{"formula": "InMe3 adsorbed on Si(111), with one F on each top Si atom", "case": "non-dissociative adsorption, θ = 0.87 nm⁻²", "xc": "r2SCAN+rVV10", "remark": "an idealized termination", "shortest interfacial In-F bond, adsorbate In to substrate F [Å]": 2.69}